DFT results

Formula  System  Functional  Remark  Result
gaseous HOCH2CH2OH⁺  doublet, cation of: ethylene glycol  ωB97X-D3(BJ)  -  net charge on each OH group from Hirshfeld population analysis 0.17 e; net charge on each CH2 group from Hirshfeld population analysis 0.33 e; integrated spin density per OH group (Hirshfeld partitioning) 0.21; integrated spin density per CH2 group (Hirshfeld partitioning) 0.29
gaseous H3PO4⁻  doublet, anion of: phosphoric acid  ωB97X-D3(BJ)  the ion is at best metastable  net charge on each OH group from Hirshfeld population analysis -0.28 e; Hirshfeld charge on P 0.28 e; Hirshfeld partial atomic charge on the oxygen without a bonded hydrogen neighbour -0.45 e; integrated spin density per OH group (Hirshfeld partitioning) 0.25; spin population (Hirshfeld) of the phosphorus atom 0.25; Hirshfeld spin population of the oxygen atom with no attached hydrogen 0.01